[r2SCAN] Ga3IrY3 [C2/m], (20-1) facet, terminated by Y over Y and Ga: average surface stress (fxx + fyy)/2 (positive in tension) = 0.5 N/m
[r2SCAN with HSE06 band edges] cubic Cu3N, dysprosium atom occupying a copper lattice site (remark: further charges may be stable; 4f levels left out): (+/2+) double donor level above the valence band = 0.79 eV, (+/2+) double donor level below the conduction band = 0.07 eV, (0/+) donor level above the valence band = 0.85 eV, donor ionization energy (0/+) = 0.02 eV
[r2SCAN] GeSi7 [P-43m], (100) facet, terminated by 2 Si over 2 Si and 2 Si, from the bulk band edges: electron affinity χ = 4.3 eV
[r2SCAN+rVV10] Ba2ClP7 [P21/m], (100) facet, terminated by Cl over Ba and 2 P: occupied surface-state energy relative to the VBM = 0.11 eV, average surface stress (fxx + fyy)/2 (positive in tension) = -0.1 N/m
[r2SCAN on a learned potential's paths] CoPTa [Pnma], Co_{i} diffusion, path: the easiest that leads in all three directions: Em (3D) = 1.65 eV
[HSE06] Sb2SiTe4 [R-3m]: calculated electronic band gap of a single layer = 0.84 eV
[HSE06] HfSiO4 [I41/amd], N on O's site next to interstitial H: association energy (isolated defects minus complex) for Fermi level in the middle of the gap = 2.10 eV, association energy (isolated defects minus complex) for neutral pair from neutral constituents = 5.60 eV
[r2SCAN on a learned potential's paths] M'-O4TaY [P2/c], yttrium vacancy hopping, ion charge: 3, path: the easiest: migration barrier = 2.51 eV
[r2SCAN] CuFeS2 [I-42d], (101) facet, terminated by Cu over S and Cu and, on the other side, terminated by S over Fe, S and Fe: mean specific surface energy = 0.66 J/m², azimuthally averaged mean surface stress (tensile > 0) = -0.2 N/m
[HSE06 on a learned potential's paths] Cu2HgSiS4 [Pmn21], Cu migration by the vacancy mechanism, charge: 1, path: the easiest: migration barrier = 0.76 eV
[r2SCAN+rVV10] Bi2GeTe4 [R-3m]: calculated Eg^dir = 0.87 eV, calculated band gap including spin-orbit coupling = 0.00 eV; vs expt.: optical gap = 0.23 eV (298 K), band gap = 0.18 eV
[r2SCAN] Cu2GeS3 [Imm2], dilute Sc impurity (remark: it replaces Ge; with a chemical potential of 0.0 eV for the replaced atom): impurity solution energy relative to its pure element = -3.67 eV
[r2SCAN+rVV10 with HSE06 band edges] AgBaSe3Y [Cmcm], silver-on-barium antisite, at the chemical potential limit most favorable to the defect: E_form (EF at midgap) = 0.47 eV
[r2SCAN+rVV10] As3In4P [Pmm2], (010) facet, terminated by InP over InAs and, on the other side, terminated by InAs over InAs and InAs: mean specific surface energy = 0.75 J/m², azimuthally averaged mean surface stress (tensile > 0) = 0.4 N/m
[r2SCAN+rVV10] YAsTe [Pnma], (102) surface, ending in half a plane of As over As: electron work function = 4.7 eV
[r2SCAN] S4Y2Zn [Pnma]: Zn–S nearest-neighbor distance = 2.28 Å, Y–S nearest-neighbor distance = 2.72 Å